DFT results

Crystal & Symmetry & Functional & Remark & Energy of mixing from LaScY2O6 and LaScSb2O6 in the R3 structure [meV/atom] \\
\hline
LaScYSbO6 & R3, no. 146 & SevenNet-0 (machine-learned potential) & doubtful: the cell and its end members may not have kept one structure & 74.58 \\